Computed values

According to a constant relaxation time in r2SCAN with spin-orbit coupling, antifluorite Ca₂Ge (temperature: 900) has a thermopower of the undoped material at 900 K of -418 uV/K.